ordered Hf0.5Zr0.5O2 (Pc, no. 7), N(O)-V(O), ordered arrangement of the alloy atoms / HSE06 hybrid DFT (remark: a level of N_O–v_O may be missing; shallow levels aren't counted) / lowest stable charge state q_min: -3 e
monoclinic HfO2, Sr(Hf)-Y(Hf) / HSE06 hybrid DFT (remark: shallow levels aren't counted) / lowest stable charge state q_min: -3 e
α-quartz SiO2, Ga(Si)-S(O) / HSE06 hybrid DFT (remark: shallow levels aren't counted) / lowest stable charge state q_min: -1 e